{"compound": "Sn₄Ge₃Si₅", "space_group": "Cm, No. 8", "system": "(010) plane strained biaxially by -1%", "method": "DFT-LDA", "volume [Å³ per atom]": 26.2}